Calculated properties

As replacing Si at the coincidence heterointerface of the tetragonal polymorph of WSi2, (110) face, and the N-terminated (111) face of TiN, interfacial solute density of one atom per 0.71 nm², 4:9 surface cells in coincidence at 0.2°, TiN side strained by 1.2% and 0.4% by DFT-PBEsol (remark: the same calculation in r2SCAN missed its lab check; an idealized interface, with no sites tried inside the TiN) → Rice-Wang ΔW_sep per solute, solute retained on the cleaved WSi2 surface (< 0 embrittling) -1.38 eV
gaseous FeCl2(CO)2, name: dicarbonyldichloroiron by ωB97M-V//ωB97X-D3(BJ) → energy change on structural relaxation of the anion after vertical electron attachment -0.66 eV
SnBr3 + F⁻ channel of DEA to gaseous SnFBr3 by ωB97M-V//ωB97X-D3(BJ) (remark: not checked against measurements) → thermochemical threshold at 0 K 1.20 eV
SiMe3(NMe2) adsorbed on Si(111), with one Cl on each top Si atom, associative (non-dissociative) adsorption at 0.87 nm⁻² by r2SCAN+rVV10 → shortest adsorbate-surface N(ads)···Cl(surf) contact (non-bonded) 3.05 Å, largest change in d(Si–C) from the free to the adsorbed molecule -0.010 Å
InGaZnO4 (P2/m), O_{i}–Al_{Ga} center, Ga and Zn ordered in rows, charge +1, spin 1/2, about Cs symmetry, nucleus: Al with 5 O at 1.81 to 1.95 Å, part of the defect, 1.95 Å from the atom with the most spin by DD-PBE0 on HSE06 geometries → ²⁷Al CQ 1.82 MHz, net spin within the atom's Voronoi cell -0.002 electrons
interstitial N at the coincidence interface of B20 CoSi(001) with TiN(001), interfacial solute density of one atom per 0.77 nm², 4:9 surface cells in coincidence at 0°, TiN side strained by -2.4% and -2.4% by RPBE (remark: the same calculation in r2SCAN missed its lab check; an idealized interface, with no sites tried inside the TiN; the interface was relaxed in a higher electronic state; the host has moments that may be an artifact) → Rice-Wang ΔW_sep per solute, solute retained on the cleaved TiN surface (< 0 embrittling) 1.37 eV
a-In–Ga–Zn–O with cation ratio In:Ga:Zn = 1:1:4, Zn atom (bonded to 4 O; 3.13 Å from the defect) at interstitial H (charge +1; as a hydroxyl; nearest metals Zn at 2.4 Å, Ga at 2.5 Å, Zn at 2.7 Å, Zn at 2.7 Å and Zn at 2.7 Å) by DFT-r2SCAN (remark: not checked against measurements; a learned potential made the glass; includes a lasting rearrangement of the glass; without the cell's charged background, about 0.2 eV higher per unit of positive charge; with the core hole its sign may differ) → Zn 1s XPS binding energy shift (initial-state approximation) referenced to the mean of all Zn sites in the defect-free film 0.07 eV, Zn 1s binding energy shift without final-state effects, relative to the same atom in the absence of the defect -0.03 eV
gaseous H2O2, name: hydrogen peroxide by binary-encounter-Bethe (BEB) theory on Hartree-Fock orbitals with an ωB97M-V threshold (remark: not checked against measurements) → 100 eV total electron ionisation (EI) cross-section 3.80 Å², 200 eV total electron ionisation (EI) cross-section 3.34 Å², 500 eV total electron ionisation (EI) cross-section 2.12 Å², 1000 eV total electron ionisation (EI) cross-section 1.33 Å²
the gas-phase dissociation Rh(CO)(PF3) → Rh(PF3) + CO by CCSD(T)//ωB97X-D3(BJ) (remark: not checked against measurements; some of this molecule's thresholds have a large triples correction) → energy required to break the bond at T = 0 K 1.47 eV
clean Cu(111), reaction [CH3S]* + Ru(tmm)(CO)3 → [CH3S]Ru(tmm)(CO)2* + CO (Ru(tmm)(CO)3 = tricarbonyl(trimethylenemethane)ruthenium) at a full inhibitor layer of methanethiol (bound by MeSH → CH3S* + ½ H2; 6.1 per nm²), less one molecule per cell,, A = 1.48 nm² per cell by r2SCAN+rVV10 (remark: an unconfirmed saddle) → interatomic distance between the reacting ruthenium and sulfur atoms at the transition state 2.92 Å, interatomic distance between the reacting ruthenium and carbon atoms at the transition state 2.48 Å
gaseous HfCl2(OiPr), name: dichloro(isopropoxo)hafnium by ωB97M-V without VV10//ωB97X-D3(BJ) → total dipole moment 3.48 D
the reaction CH3CHNCH3* → CH3CNCH3* + H* on Al-terminated θ-CuAl2(001) by rev-vdW-DF2 (remark: this method missed its lab check) → barrier height from the adsorbed reactant to the transition state 1.13 eV, apparent activation energy relative to the gas-phase reactant -1.03 eV
bare W(110), MoO2Cl2 adsorbed on a full inhibitor layer of dichlorodimethylsilane (bound by SiMe2Cl2 → SiC2H6* + 2 Cl*; 2.0 per nm²), less one molecule per cell,, 1.48 nm² cell by r2SCAN+rVV10 (remark: not checked against measurements) → molecular adsorption energy (negative if bound) -5.02 eV
wurtzite Al0.67Sc0.33N doped with 16.7% La on the cation sites, (0001) film, equibiaxial strain -1%, one SQS realization (Al24Sc16La8N48), single polarization domain by DFT-PBEsol (remark: not checked against measurements) → elastic modulus C11 197 GPa, elastic modulus C12 126 GPa, elastic modulus C13 115 GPa, elastic modulus C33 190 GPa, elastic modulus C44 62 GPa
gaseous V(O)H3, name: trihydridooxovanadium by CCSD(T)//ωB97X-D3(BJ) (remark: not checked against measurements; a large triples correction; lacks the spin-orbit correction) → adiabatic ionisation potential (AIP) for forming the rearranged cation 7.82 eV
OH-terminated α-cristobalite SiO2(101) (single silanols, 4.9 OH/nm²), MoOCl4 adsorbed, A = 1.63 nm² per cell by r2SCAN+rVV10 → Δμ per cell on adsorption (positive for positive end outward) -0.24 e Å, ΔE_ZPE of adsorption 0.03 eV, molar entropy of adsorption (harmonic) at 250 °C and 1 bar -180 J/(mol K)
splitting of surface-bound Mo(NH3)(OH) into surface-bound MoO(NH3) and one hydrogen adatom on the (001) face of beta-Mo2N terminated by molybdenum and nitrogen by rev-vdW-DF2 → transition-state O–H bond length for the bond being broken 1.34 Å, modulus of the imaginary harmonic frequency of the transition structure on a rigid slab 1275 1/cm, total net Bader charge of the adsorbed species in the TS geometry 0.15 e, zero-point energy contribution to the forward activation barrier -0.14 eV
clean Ta(110), ordered monolayer of the phosphonic acid C4H11O3P (R-PO(OH)2 → RPO3H* + ½ H2, R = butyl), 3.72 × 10¹⁴ molecules/cm², 2 per cell by rev-vdW-DF2 → number of gauche defects in the tails 0 per cell, avg. no. of bonds to substrate 3 per molecule, mean O_ads–Ta_surf bond length 2.25 Å
adsorbed In atom (In_ad) on free-standing monolayer 1T-SnS2 by DFT-HSE06 (remark: the defect holds the carrier little better than the perfect sheet does; such values missed their lab check) → charge-state transition level (2+/+) referenced to the VBM -0.36 eV, charge-state transition level (2+/+) under the CBM 2.88 eV, CTL (+2/+1) w.r.t. vacuum -7.80 eV
rutile SnO2 (P4_2/mnm), v_{Sn}–F_{O} center, charge -3, atom: O with 2 Sn at 1.92 to 1.95 Å, 2.2 Å from the defect by HSE06 ΔSCF on r2SCAN geometries (remark: such values missed their lab check) → O 1s XPS chemical shift relative to the defect-free host -2.67 eV
the gas-phase dissociative ionization e⁻ + Ru(PH3) → Ru⁺ + PH3 + 2 e⁻ by r2SCAN-D4//ωB97X-D3(BJ) (remark: not checked against measurements; a species has a lower, rearranged form; an atom's spin-orbit lowering may be too small) → thermochemical threshold at 0 K 8.64 eV
β-ZrF4(-111), reaction ZrBr* + 3 F* → Zr vacancy + ZrF3Br(g) at a top Zr atom (originally bonded to 6 F), 1.80 nm² cell by RPBE//r2SCAN+rVV10 (remark: not checked against measurements) → desorption energy of the volatile etch product 0.38 eV
non-polar orthorhombic (Pbcn) HfO2 with In on 6.25% of the cation sites and compensating vacancies on 1.56% of the O sites, stress-free, one quasi-random Hf30In2O63 cell by DFT-r2SCAN (remark: not checked against measurements) → relative energy (polar Pca2_1 phase = 0) 33.5 meV per formula unit
aqueous conversion of [Hg(C6H5N3)(OH)(H2O)2]⁺ (distorted seesaw, singlet, ligand bound by 1 ring N, protonated at ring N) to [Hg(C6H5N3)(OH)(H2O)]⁺ (T-shaped, singlet, ligand bound by 1 ring N, protonated at ring N), balanced by liquid water; ligand, in any protonation state: benzotriazole by PBE0-D3(BJ)/SMD//B3LYP-D4 with no outer waters (remark: not checked against measurements) → standard Gibbs free energy change at 25 °C -6.2 kJ mol⁻¹